Calculated properties

Compound	Space group	System	Functional	Remark	Result
Co5 Ga1 Ni2	Amm2, No. 38	-	r2SCAN+rVV10	-	DOS near EF (about ±0.4 eV) 0.790 states/eV per atom; spin polarisation near the Fermi level -60.45 %; maximum local spin moment 1.981 Bohr magnetons
In1 Sc1 Sr1	P4/nmm, No. 129	-	rMS-RPBEl	-	DOS near EF (about ±0.2 eV) 0.503 states/eV per atom
silver tetrabromomercurate	I-42m, No. 121	-	r2SCAN+SOC	-	theoretical band gap Eg 1.40 eV
Au4 Ba3 Mg4	Immm, No. 71	-	DFT-PBEsol	-	average volume per atom 26.3 Å3/atom
Al1 C2 Ge13	P1, No. 1	far pair	r2SCAN+D3(BJ)	-	DOS near EF (about ±0.4 eV) 0.139 states/eV per atom
Cd1 Na2 S1 Te1 (11-20)	P3m1, No. 156	6.8 Å film	DFT-HSE06	-	electron affinity 2.83 eV
LaIr2Zn2B	P4/mmm	neutral La vacancy, 24-atom cell, from the pure elements	vdW-DF-cx	doubtful: it includes the strain energy of another functional's geometry	E_form 4.42 eV
YCu4P2	P42/mnm	(001) surface, 7.5 Å film	optB86b-vdW	-	work function 4.05 eV